Calculated properties

| crystal | symmetry | system | functional | static permittivity | experiment |
|---|---|---|---|---|---|
| Ba5SrSe2Te4 | C2/m | - | r2SCAN | 13.3 | - |
| NaAg2ScCl6 | R-3 | +2% strain along the [1-100] axis, no transverse cell relaxation | PBEsol | 10.4 | - |
| 8H-ZnS | - | (11-20) in-plane biaxial strain of +1.6% | PBEsol | 9.2 | unstrained ZnS (phase not stated): static permittivity 8.6 |
| ZrSnO4 | P212121 | - | PBEsol | 20.3 | - |
| BaSrPBr | R3m | - | r2SCAN | 12.1 | - |
| BaAlGaSe4 | Ama2 | +1.5% uniaxial strain along [001] | r2SCAN | 8.7 | - |
| Cs2RbAlF6 | Fm-3m | - | r2SCAN | 7.0 | - |
| K2NiF4-type Ca2SiO4 | - | - | PBEsol | 16.1 | - |
| LiZn2ScSe4 | I-42m | pressure: 1.5 GPa | PBEsol | 9.4 | - |
| Sc2InGaO6 | P-3m1 | - | PBEsol | 26.0 | - |
| BaSiF6 | R-3 | - | PBEsol | 8.5 | - |
| CdZn3W4O16 | P2 | (100) in-plane biaxial strain of +1% | r2SCAN | 18.6 | - |
| ZnSnSSe | Cm | - | PBEsol | 15.3 | - |
| CsYIn2Br3Cl3 | P1 | - | PBEsol | 11.8 | - |
| MgAlInSe4 | Imma | - | r2SCAN | 12.3 | - |
| LiAg2BiCl6 | R3 | - | PBEsol | 15.6 | - |